{"formula": "Er2Mo2O7", "sg": "P1", "xc": "r²SCAN+U, Reuss's bound at 300 K", "B_Reuss at 300 K at the r2SCAN+U level [GPa]": 151.6}